Simulation summary

Sb$_{3}$As$_{5}$Se$_{12}$ (Pm) by SOGGA (remark: doubtful: it includes the strain energy of another functional's geometry) => enthalpy of mixing ΔH$_{mix}$ from the Pnma end members Sb$_{2}$Se$_{3}$ and As$_{2}$Se$_{3}$ 12.39 meV/atom
Sb$_{5}$As$_{3}$Se$_{12}$ (Pm) by r2SCAN+rVV10 (remark: doubtful: it includes the strain energy of another functional's geometry) => enthalpy of mixing ΔH$_{mix}$ from the Pnma end members Sb$_{2}$Se$_{3}$ and As$_{2}$Se$_{3}$ 12.47 meV/atom